First-principles data

DFT (LDA) predicts that tetragonal In$_{4}$AsP$_{2}$Sb [P-42m, #111] has an alloy formation enthalpy from the P-43m parent compounds In$_{4}$P$_{3}$Sb and In$_{4}$As$_{3}$Sb of 1.954 meV atom⁻¹, a Voigt–Reuss–Hill shear modulus of 27.53 GPa, a Hill-averaged Young's modulus of 71.64 GPa, a largest normal-mode wavenumber at the simulation cell's Brillouin-zone center of 301.8 cm-1, a polycrystalline Poisson's ratio ν (Hill average) of 0.301 and an empirical Vickers hardness estimate of 4.156 GPa.